DFT results

Task: estimate the r²SCAN result for a neutral indium antisite on the gold site (next to 1 Bi, 6 In and 1 Sn) in Au-In-Sn-Bi compound Au₂In₂SnBi (#160) (24-atom simulation cell).
Answer: mean outward shift of the defect site's first shell of neighbours 0.109 Å and largest shift of a host atom 0.129 Å